First-principles data

DD-RSH-CAM gives the hydrogen interstitial (H_i) in alpha-TiNBr (Pmmn, no. 59) a (+1/0) level relative to the valence band maximum of 2.18 eV and a (+1/0) level's depth below the conduction band minimum of 0.01 eV.
r2SCAN+rVV10 with HSE06 band edges predicts that iron substituting for indium (FeIn) in InAlTe3 (Cc, no. 9) (under the most favorable growth conditions for the defect) has a formation energy (charge 0, Fermi level at VBM) of 0.60 eV, a formation energy (charge -1, Fermi level at VBM) of 1.22 eV, a formation energy (charge -2, Fermi level at VBM) of 2.98 eV and a formation energy (charge -3, Fermi level at VBM) of 5.25 eV.
r2SCAN with HSE06 band edges predicts that carbon substituting for niobium (CNb) in ζ-Nb2O5 has an unpaired-spin count for q = +3 of 2 and an unpaired-spin count for q = -1 of 0.00.
HSE06 hybrid DFT predicts that a tantalum-on-bismuth antisite (TaBi) in Bi3TaO7 (P-1, no. 2) (atomic position 2i: 0.49, 0.01, 0.76) (remark: further charges may be stable) has a (+2/0) level relative to the valence band maximum of 3.20 eV and a (+2/0) level's depth below the conduction band minimum of 0.53 eV.
r2SCAN meta-GGA gives a dilute Mn solute in MoP (P-6m2) (remark: it replaces Mo) a solution energy at the solubility limit of 0.65 eV, a change in volume on solute incorporation of -1.3 Å³ per solute atom and an impurity magnetic moment of 2.9 μ_B.
r2SCAN+U gives the (100) surface of K2FeP2O7 (P-421m) (ending in O over K, from the bulk band edges) a conduction band minimum below the vacuum level of 2.15 eV.
r2SCAN meta-GGA gives the (001) surface of LaNiGa2 (Cmmm) (ending in half a plane of La2Ga over Ni2Ga3) a work function Φ of 2.91 eV.
r2SCAN meta-GGA gives delafossite CuInO2 a first-neighbor distance r(Cu–O) of 1.83 Å and a first-neighbor distance r(In–O) of 2.18 Å.
r2SCAN meta-GGA predicts that the Ca3Zn(100) surface (Cmcm, no. 63) (terminated by Ca3Zn over Ca3Zn) has a surface energy σ of 0.61 J/m2.
HSE06 hybrid DFT gives the carbon-fluorine pair (C_O–F_i) in alpha-quartz SiO2 (P3_221, no. 154) (remark: C_O–F_i(-3) can rearrange into a lower defect; C_O–F_i(-3) may not be converged; C_O–F_i can rearrange into a lower defect; shallow levels aren't counted) a min. stable charge state of -3 e.
r2SCAN meta-GGA gives the SrLuCuSe3(001) surface (Cmcm, no. 63) (terminated by half a layer of SrCuSe over Se) a displacement of surface copper atoms away from the middle of the slab of -0.33 Å, a displacement of surface strontium atoms away from the middle of the slab of -0.65 Å and a displacement of surface selenium atoms away from the middle of the slab of 0.16 Å.
r2SCAN+rVV10 on a learned potential's paths predicts that Va_Ba migration in Ba2Sr2Bi2O (I4/mmm, no. 139) (ion charge: 2, path: the easiest) has an E_m of 1.05 eV.